According to r2SCAN, 2H-silicon carbide (P6_3mc) (initialized in the wurtzite phase) (remark: doubtful: it includes the strain energy of another functional's geometry) has an energy relative to the R3m structure of 4.20 meV/atom.